Computed values

- Be$_8$Cd$_7$PbTe$_{16}$ (#81): r2SCAN+rVV10 crystallographic density D$_x$ 5.70 g/cc, E$_{hull}$ (compound itself excluded from the hull) 55 meV per atom, cohesive energy 3.04 eV per atom
- CaCdSe2 (R-3m): r2SCAN+rVV10 crystallographic density D$_x$ 5.32 g/cc, E$_{hull}$ (compound itself excluded from the hull) 59 meV per atom, cohesive energy 3.70 eV per atom